We ran r²SCAN on monoclinic Cu5Rb3O4 (space group P2_1/c) and found that its mean atoms-in-molecules (AIM) basin volume for Rb is 28.1 Å^3, its mean atoms-in-molecules (AIM) basin volume for Cu is 20.6 Å^3 and its mean atoms-in-molecules (AIM) basin volume for O is 15.2 Å^3.

When TaNbW6 (space group P4/mmm) is calculated with r²SCAN (remark: metallic, and in good metals electrons carry most of the heat), the electronic contribution to the thermal conductivity at room temperature (Wiedemann–Franz law) is 140 W/(m K), the K/μ is 2.26, the vl is 5.10 km s⁻¹, the transverse wave speed cT is 2.69 km s⁻¹, the mean acoustic wave velocity is 3.01 km s⁻¹, the characteristic Debye temperature Θ is 353 K and the theoretical minimum κL is 0.91 W/(m K).

When hexagonal Pt2EuCa3Si6 (space group P6/mmm) is calculated with r²SCAN, the electronic DOS at the Fermi energy is 0.24 per eV per atom.

We ran r²SCAN on rhombohedral In4AgRh3 (space group R-3m) and found that its imaginary part of the interband dielectric function at 3 eV is 9.6 and its imaginary part of the interband dielectric function at 5 eV is 9.0.

We ran r²SCAN on FeRu2Ir (space group Pnma) and found that its atomic volume is 13.3 A^3/atom.

We ran r2SCAN+U on Zn5Co19O32 (space group R3m) and found that its electron effective mass is 1.30 m_e.

We ran r²SCAN on orthorhombic Ni2MgP (space group Pnma) and found that its elastic constant C11 is 219 GPa, its elastic constant C12 is 109 GPa, its elastic constant C13 is 112 GPa, its elastic constant C22 is 306 GPa, its elastic constant C23 is 96.3 GPa and its elastic constant C33 is 197 GPa.

We ran r²SCAN on rhombohedral Pt2Sr3 (space group R-3) and found that its ε′(633 nm) is 0.29 and its optical dielectric constant (imaginary part, 633 nm) is 10.